Calculated properties

We ran HSE06 on ScSn3C3N (Pm) and found that its mean distance from the Sc site to its 4 nearest neighbours is 2.183 Å.
We ran r2SCAN on Cu2Sc2STe3 (C2) and found that its mean distance from the Sc site to its 4 nearest neighbours is 2.801 Å.
When HgSc2Se2Te2 (C2) is calculated with HSE06, the mean distance from the Sc site to its 4 nearest neighbours is 2.683 Å.
We ran r2SCAN on Ag2Sc2S3Se (C2) and found that its mean distance from the Sc site to its 4 nearest neighbours is 2.478 Å.
When Sb3ScSe2S2Te2 (Cm) is calculated with r2SCAN+D3(BJ), the mean distance from the Sc site to its 4 nearest neighbours is 2.660 Å.